r2SCAN+rVV10 predicts that RbAuTe (P63/mmc) has a color coordinate L* of 55, a CIE a* of 1, a CIELAB b* (+ yellow, − blue) of -4 and a CIELAB chroma C* of 4.